Calculated properties

PBEsol+D3(BJ) predicts that an atomically thin sheet of ordered In0.5Ga0.5Se (space group R3m, No. 160) (4 layers) (remark: doubtful) has an electron affinity χ of 5.08 eV. DFT (PBEsol) gives AlAs3Ga5N3 (space group Pm, No. 6) a formation energy from the elements of -0.21 eV/atom.